Crystal  Case  Theory  Remark  Result
amorphous SiO$_{2}$ with 4.1×10¹⁴ OH/cm²  reaction [C2H3O2]* + Ta(NMe2)5 → NMe2* + [C2H3O2]Ta(NMe2)4 (Ta(NMe2)5 = pentakis(dimethylamido)tantalum) at a full inhibitor layer of acetic acid (bound by AcOH + OH* → C2H3O2* + H2O; 3.4 per nm²), slab cell with a surface area of 1.45 nm²  r²SCAN+rVV10  not checked against measurements; from a constrained structure, not a true saddle; one patch of a glass that a learned potential made; the slab has a lower form  transition-state energy (relative to the separated reactants) 1.29 eV; activation barrier (from the adsorbed state) 2.08 eV
amorphous HfO2 with 6.7 OH per nm²  reaction O-[C4H12NSi]* + Hf(MeCp)2Me2 → O-Hf(MeCp)2Me* + [C4H12NSi]Me (Hf(MeCp)2Me2 = dimethylbis(methylcyclopentadienyl)hafnium) at a full inhibitor layer of bis(dimethylamino)dimethylsilane (bound by SiMe2(NMe2)2 + H* → SiC4H12N* + C2H7N; 1.7 per nm²), 1.19 nm² cell  ωB97M-V//r²SCAN+rVV10  not checked against measurements; from a constrained structure, not a true saddle; one patch of a glass that a learned potential made; other bonds change too  transition-state energy (relative to the separated reactants) 2.94 eV
clean tungsten (110) surface  reaction HfI4 → HfI4* (between the inhibitors) at a full inhibitor layer of pyridine (bound by pyridine → C5H4N* + ½ H2; 4.7 per nm²), less one molecule per cell,, slab cell with a surface area of 1.48 nm²  optB88-vdW//r²SCAN+rVV10  not checked against measurements; the inhibitors move aside, over an unknown barrier; the top may be a constrained point on the way into the layer  transition-state energy (relative to the separated reactants) -0.77 eV; activation barrier (from the adsorbed state) 0.25 eV
Al$_{2}$O$_{3}$ glass  reaction Al-O + HF → Al-F + H-O of one molecule with one Al-O bond, breaking one 1.88 Å bond, chosen for its low saddle-point energy, between an attacked Al with 5 O ligands and a leaving O linking 3 Al at 94° and 131° to the bond  r²SCAN on r²SCAN+rVV10 geometries  barely checked against measurements; a learned potential made the glass; probably about 0.2 eV too low, to judge by coupled cluster on molecules; the search is unsure in glasses with a metal  transition-state energy (relative to the free gas and the empty glass) -0.38 eV
amorphous Si$_{3}$N$_{4}$ with surface densities of 4.3 NH$_{2}$ and 4.3 NH per nm²  reaction Ru(chd)(CO)3 → RuC9H8O3(NH2)* (in which the surface's Si-N bond parts, with what it took from the surface in brackets; Ru(chd)(CO)3 = tricarbonyl(1,3-cyclohexadiene)ruthenium) at a full inhibitor layer of acetylacetone (enol) (bound by Hacac + NH2* → C5H7O2* + NH3; 3.4 per nm²), slab cell with a surface area of 1.16 nm²  r²SCAN+rVV10  not checked against measurements; from a constrained structure, not a true saddle; its edge-sharing tetrahedra may be unusually reactive; one patch of a glass that a learned potential made; the slab has a lower form  transition-state energy (relative to the separated reactants) 3.86 eV; activation barrier (from the adsorbed state) 4.49 eV; shift of the transition-state energy by the inhibitor (inhibited less uninhibited surface, each at its best site) 2.94 eV
clean TiN(100)  reaction WF6 → WF5* + F* at a full inhibitor layer of bis(dimethylamino)dimethylsilane (bound by SiMe2(NMe2)2 → SiC4H12N* + C2H6N*; 1.1 per nm²), less one molecule per cell,, slab cell with a surface area of 1.78 nm²  optB88-vdW//r²SCAN+rVV10  not checked against measurements; its electronic state is in doubt  transition-state energy (relative to the separated reactants) -2.98 eV; activation barrier (from the adsorbed state) 0.56 eV; shift of the transition-state energy by the inhibitor (inhibited less uninhibited surface, each at its best site) -0.33 eV; reaction energy (from the separated reactants to the adsorbed products) -4.49 eV
clean ruthenium (0001) surface  reaction HfCpCl3 → Hf(C5H5)Cl2* + Cl* (HfCpCl3 = trichloro(cyclopentadienyl)hafnium) at a full inhibitor layer of aniline (bound by aniline → C6H6N* + ½ H2; 1.9 per nm²), slab cell with a surface area of 1.57 nm²  r²SCAN+rVV10  not checked against measurements; an unconfirmed saddle; the inhibitors move aside, over an unknown barrier  transition-state energy (relative to the separated reactants) -0.68 eV; activation barrier (from the adsorbed state) 1.88 eV; shift of the transition-state energy by the inhibitor (inhibited less uninhibited surface, each at its best site) 2.20 eV
bare Mo(110)  reaction Mo(CO)6 → Mo(CO)5* + CO* at a full inhibitor layer of butanal (bound by butanal → C4H7O* + ½ H2; 5.9 per nm²), 1.54 nm² cell  rev-vdW-DF2//r²SCAN+rVV10  not checked against measurements; from a constrained structure, not a true saddle  transition-state energy (relative to the separated reactants) 4.68 eV; activation barrier (from the adsorbed state) 5.08 eV; shift of the transition-state energy by the inhibitor (inhibited less uninhibited surface, each at its best site) 9.31 eV